DFT results

RPBE//r2SCAN+rVV10 run on Ni(111) with a single adatom, reaction Ni* + 2 HCl(g) + N2H4(g) → NiCl2(N2H4)(g) + H2(g) at the added Ni atom (originally bonded to 3 Ni), 1.30 nm² surface cell (remark: not checked against measurements) finished: overall ΔE per removed atom = -0.95 eV
rev-vdW-DF2//r2SCAN+rVV10 run on initially adsorbate-free CoSi2(111) with an outermost Si-Co-Si trilayer, bearing 8.2 adsorbed I atoms per nm², 1.10 nm² surface cell finished: φ = 4.18 eV, change in surface work function compared with the surface before modification = -1.12 eV
TASK on r2SCAN+rVV10 geometries run on MoS2 (2H polytype, P63/mmc) containing 3.7×10²⁰ Br atoms per cm³ on 1% of its S lattice sites, bulk vdW solid, neutral dopant array, undoped-host lattice parameters from r2SCAN+rVV10, site point group m, SOC off (remark: not checked against measurements; another form is close in energy, and other methods may prefer it) finished: net magnetic moment per dopant = 1 μ_B, spin magnetic moment at the Br site = 0.06 μ_B, magnetic moment on the atoms neighboring Br = 0.93 μ_B
r²SCAN run on amorphous In-Zn mixed oxide with a molar In-to-Zn ratio of 5:1, In atom (bonded to 5 O; 3.68 Å from the defect) at an O vacancy (charge +2; the missing O was bonded to 4 In; nearest metals In at 2.3 Å, In at 2.7 Å, In at 2.7 Å, In at 2.8 Å and In at 3.4 Å) (remark: not checked against measurements; a learned potential made the glass; without the cell's charged background, about 0.2 eV higher per unit of positive charge; with the core hole its sign may differ) finished: initial-state In 1s binding energy relative to the average for indium in the defect-free film = 0.49 eV, change in the atom's initial-state In 1s binding energy on introducing the defect = 0.20 eV
r2SCAN+rVV10 run on bare Ru(0001) surface, band of the skeletal bend at N bonded to two C and two Ru (mixed with the antisymmetric Ru-N stretch of N bonded to two C and two Ru; skeletal bend at Ru bonded to N and 9 Ru; the lower in wavenumber of 2 such; one mode per cell) at the reacting site after the step SiMe3* → SiMe2* + Me* (earlier: SiMe3(NMe2) dissociates at its bond to NMe2), cell area 1.0 nm² (remark: such values missed their lab check in r2SCAN+rVV10; the product may have lower forms) finished: harmonic wavenumber = 413 cm⁻¹, harmonic frequency with H replaced by D = 370 cm⁻¹
a collision-limit estimate on ωB97M(2)//PBE0-D3(BJ) run on gas-phase reaction ZnCpMe → ZnCp + Me (remark: not checked against measurements) finished: upper limit of log10 k∞ (k∞ in s⁻¹) at 200 °C = -16.0, upper limit of log10 k∞ (k∞ in s⁻¹) at 300 °C = -10.0, upper limit of log10 k∞ (k∞ in s⁻¹) at 400 °C = -5.8
r2SCAN+rVV10 run on α-cristobalite SiO2(101) surface with 4.9 single silanol groups per nm², band of the O-H stretch of weakly hydrogen-bonded OH bonded to Si (the lower in wavenumber of 2 such; one mode per cell) at the reacting site before the step O-H* + Hf(NEtMe)4 → O-Hf(NEtMe)3* + HNEtMe, cell area 1.6 nm² (remark: such values missed their lab check in r2SCAN+rVV10) finished: harmonic wavenumber = 3697 cm⁻¹, harmonic frequency with H replaced by D = 2693 cm⁻¹
rev-vdW-DF2 run on MoO2(acac)2 adsorbed on Mo(321), acac: acetylacetonate (remark: this method missed its lab check; some starts fell apart, so it may be short-lived) finished: formation energy (reference phases: Mo(s), CH4(g), H2O(g), H2(g)) = 3.11 eV